Ta₄N₃ [I4/mmm, tetragonal], interstitial hydrogen, in equilibrium with H₂ at 1 bar, compound phases excluded / RPBE on rescaled r2SCAN geometries (remark: not checked against measurements) / common logarithm of the equilibrium H-to-host atom ratio in solid solution at 100 °C: -4.2 / common logarithm of the equilibrium H-to-host atom ratio in solid solution at 400 °C: -4.1 / common logarithm of the equilibrium H-to-host atom ratio in solid solution at 800 °C: -3.9